DFT results

According to GGA-PBEsol, MgSnBi₂ in P4/mmm has a formation energy of -0.04 eV/atom.

According to r²SCAN, CoAuPd4Sn6 in P-3m1 has a formation energy of -0.32 eV/atom.

According to mBEEF, Pd₆Ag₂B in Fm-3m has a formation energy of -0.20 eV/atom.

According to DFT-LDA, C₆H₅FN₂O₂ in P2₁/c (remark: doubtful: it includes the strain energy of another functional's geometry) has a formation energy of -0.30 eV/atom.

According to HSE, MgLa₂CoCd in P4/mmm (remark: doubtful: it includes the strain energy of another functional's geometry) has a formation energy of -0.08 eV/atom.

According to PET-OMat-S+D3(BJ) (machine-learned potential), Al5InP2As4 in P3m1 has a formation energy of -0.39 eV/atom.

According to HSE, Cs₂PtSb₂ in Cmcm (remark: doubtful: it includes the strain energy of another functional's geometry) has a formation energy of -0.61 eV/atom.

According to PET-OMat-S (machine-learned potential), CaZr₂Pt₃ in P4/mmm has a formation energy of -0.99 eV/atom.